Simulation summary

compound, space group, functional, cell volume per atom [Å3/atom]
CaMgAsBr, Pmm2, DFT-r2SCAN, 32.5